We ran rev-vdW-DF2 on Zr<sub>3</sub>S<sub>3</sub>Se<sub>2</sub>Te (space group P3m1, #156) and found that its volume is 24.4 Å^3/atom.
When ζ-FeZn<sub>13</sub> (+1.2% (001) biaxial strain) is calculated with DFT-HSE06, the computed band gap is 0.00 eV.
When W2CrMn (space group Fm-3m) is calculated with SCAN, the electronic DOS in a window of about ±0.2 eV centered on the Fermi energy is 0.682 states/eV per atom and the mean Fermi velocity ⟨v<sub>F</sub>⟩ is 3.875 10⁵ m/s.
We ran DFT-r2SCAN on V<sub>3</sub>Cr<sub>3</sub>Ge<sub>2</sub> (space group R32, #155) (-0.8% (0001) biaxial strain) and found that its electronic DOS in a window of about ±0.2 eV centered on the Fermi energy is 0.463 states/eV per atom, its strain-induced change in total energy is 2.187 meV per atom and its ⟨σ<sub>∥</sub>⟩ (tension positive) is -3.458 GPa.